First-principles data

When CuPd$_2$Pt$_3$ in P$\bar{3}$m1 (at p = 6 GPa) is calculated with DFT-PBEsol, the R(589 nm) is 73.97 %, the n(589 nm) is 1.952, the k (589 nm) is 4.614, the n(193 nm) is 1.326 and the k (193 nm) is 1.449.
When C$_6$H$_{21}$BN$_3$P in Cc is calculated with HISS, the theoretical VBM–CBM gap is 6.8 eV.
When Sr4In3AuN4 in I4mm (+0.75% biaxial strain in the (001) plane) is calculated with DFT (r2SCAN), the a is 5.414 Å, the c lattice constant is 16.67 Å, the density ρ is 6.442 g/cm³, the average nearest-neighbor distance ⟨d$_{NN}$⟩ is 2.242 Å, the shortest Au nearest-neighbour distance is 2.097 Å and the largest Au–ligand distance in the first coordination shell is 2.097 Å.
When rock salt NaCl is calculated with DFT (r2SCAN), the hole effective mass (harmonic mean over directions) is 1.294 mₑ.
When Ag2Al2STe3 in P1 (P1 order with 42% unlike pairs) is calculated with AM05 (remark: doubtful: it includes the strain energy of another functional's geometry), the total energy with respect to the C2-ordered phase is 7.701 meV per atom.
When BaLi$_2$GeS$_3$Se in Cm is calculated with hybrid DFT (HSE06), the theoretical VBM–CBM gap is 3.0 eV.
We ran TM on ordered ZrS$_{0.2}$SeTe$_{0.8}$ in P3m1 and found that its DOS near E$_F$ (about ±0.4 eV) is 0.283 states/eV per atom.
We ran BEEF-vdW on theta-Al$_2$O$_3$ in C2/m (uniaxial strain ∥ [100]: +2.4%) and found that its hole effective mass (harmonic mean over directions) is 4.462 mₑ, its strain energy per atom is 3.178 meV per atom and its stress along the uniaxial loading direction (positive for tension) is 4.612 GPa.